polar o-HfO2 co-doped on the cation sublattice with Gd (3.12%) and Ta (3.12%), zero stress, one Hf30GdTaO64 special quasirandom structure (SQS)
functional: r2SCAN+rVV10
CN_eff(Gd): 6.8
mean Gd bond length: 2.283 Å
CN_eff(Hf): 6.8
mean Hf bond length: 2.132 Å
CN_eff(Ta): 6.6
mean Ta bond length: 2.047 Å